BEEF-vdW gives a neutral Ti vacancy in TiNiSi4 (C2/m) (36-atom cell, from the pure elements) (remark: doubtful: it includes the strain energy of another functional's geometry) a formation enthalpy of 2.7 eV.
PBEsol predicts that a neutral Sn vacancy (site 1 of 2) in MoPd12Sn3 (P4/mmm) (32-atom cell, from the pure elements) has a formation enthalpy of 3.3 eV.
PBEsol predicts that a neutral Nᵢ center in CaCo₂GeSi (I4mm, No. 107) (25 atoms per supercell, pure elements as reference) has a formation enthalpy of 0.0 eV.
r2SCAN+SOC predicts that a neutral Al_Pt center in Al₃PtY₄ (Pmm2, No. 25) (32 atoms per supercell, pure elements as reference) (remark: doubtful: it includes the strain energy of another functional's geometry) has a formation enthalpy of 1.8 eV.
r²SCAN gives a neutral V_Zr center (site 1 of 5) in Al₃ScZr₁₂ (P4/mmm, No. 123) (32 atoms per supercell, pure elements as reference) a formation enthalpy of 2.4 eV.
PET-OMat-S (machine-learned potential) predicts that a neutral Sn-on-Nb antisite (site 5 of 6) in Nb14PtSn (Cmmm) (32-atom cell, from the pure elements) has a formation enthalpy of -0.1 eV.
HSE06 predicts that a neutral V_Mo center (next to 6 Mo and 2 W) in Mo₈W (I4/mmm, No. 139) (supercell size: 27 atoms, chemical potential limit: W-rich) (remark: doubtful: it includes the strain energy of another functional's geometry) has a formation enthalpy of 3.9 eV.
r²SCAN predicts that a neutral Zr_S center (site 1 of 2) in I₂S₂Zr (C2/m, No. 12) (30 atoms per supercell, pure elements as reference) (remark: doubtful: it includes the strain energy of another functional's geometry) has a formation enthalpy of 0.9 eV.
PBEsol gives a neutral V_Ra center in RaS₄Sr₃ (Cmmm, No. 65) (32 atoms per supercell, pure elements as reference) a formation enthalpy of 6.9 eV.
r2SCAN+D3(BJ) predicts that a neutral V_Ga center (next to 1 As and 3 Sb) in AsGa₂In₅Sb₆ (Cm, No. 8) (42 atoms per supercell, pure elements as reference) (remark: doubtful) has a formation enthalpy of 2.9 eV.
PBEsol predicts that a neutral Ba-on-La antisite in BaLa2RuO6 (R-3) (40-atom cell, from the pure elements) has a formation enthalpy of 1.7 eV.
PBEsol gives a neutral Cu-on-Ni antisite in Ni3Cu3S8 (R-3m) (28-atom cell, from the pure elements) a formation enthalpy of 1.1 eV.